Computed values

compound, space group, functional, remark, volume [Å³ per atom]
RbNaCuSb (rubidium sodium copper antimonide), "P21/m, #11", hybrid DFT (HSE06), -, 30
Sc4FeTe (scandium iron telluride), "C2/c, #15", SevenNet-l3i5 (machine-learned potential), -, 22
W6Ni7, R-3m, EAM (force field), -, 13
SnGeSSe3, "Cm, #8", rVV10, -, 24
Al2TeSe4, I4/m, hybrid DFT (HSE06), -, 27
Ti2Ru6B (titanium ruthenium boride), "Fm-3m, #225", DFT (PBEsol), -, 13
Zr4CoRu3Si4 (zirconium cobalt ruthenium silicide), "P-1, #2", DFT (r2SCAN), -, 16
Li2Al2SeTe3, "C2, #5", DFT (PBEsol), -, 28
Y3PAs2, "Immm, #71", PET-OMat-S (machine-learned potential), -, 24
Co5MoSi4 (cobalt molybdenum silicide), "P4/mmm, #123", DFT (PBEsol), -, 11
BaPt2Au3 intermetallic, "P6/mmm, #191", PET-OMAD-S (machine-learned potential), -, 20
Fe2Rh8PtAuGa4, "I4/mmm, #139", DFT (r2SCAN), doubtful: it relaxed to a cell whose proportions differ from the given one's by over 8%, 14